bare TiN(100), Pt atom (bonded to 4 C, and to Ti of the surface) of intact adsorbed Pt(MeCp)Me3, coverage 0.86 per nm² by r²SCAN on r²SCAN+rVV10 geometries (remark: partly dissociated, with a bond stretched by over 18%) → Bader charge on Pt in the ground state 0.18 e, Bader charge of Pt with the core hole (hole charge included) 0.24 e, adsorbate Bader electron gain in the core-hole state (overstates charge transfer) 0.58
clean Pt(111) surface, surface Pt atom (bonded to 9 Pt, and to O of the adsorbate; 0.1 Å above the adsorbate-free surface's top heavy atom) beside the adsorbed product of the step MoO2Cl2 → MoO2Cl* + Cl*, surface coverage 0.94 nm⁻² by r²SCAN on r²SCAN+rVV10 geometries (remark: the program warned about the relaxation's electronic state; the product may have lower forms) → Bader charge on Pt in the ground state 0.11 e, Bader charge of Pt with the core hole (hole charge included) 0.13 e
RhAl (space group Pm-3m), Pt on Al's site at the antiphase boundary on (110), with a shift of 1/2[1-11], after sliding sideways from the ideal structure by DFT (r2SCAN) → Bader charge on Pt at the site closest to the fault plane -1.03 e, distance between platinum and its closest atom, for Pt on the site nearest the fault plane 2.583 Å, Bader charge on Pt in the bulk-like region far from the fault -0.78 e, Pt nearest-neighbour distance far from the fault plane 2.664 Å, relaxation volume at a bulk-like site far from the fault plane 4.2 Å^3
Pt single atom on a free-standing 1H-MoS₂ monolayer with a single O-for-S substitution in the top S layer, adatom arriving from the upper side, at its relaxed position by r²SCAN+rVV10 → q_Bader(Pt) 0.07 e, m_Hirshfeld(Pt) 0.00 μ_B, M_tot 0 μ_B, shortest Pt-S distance 2.18 Å, shortest Pt-Mo distance 2.79 Å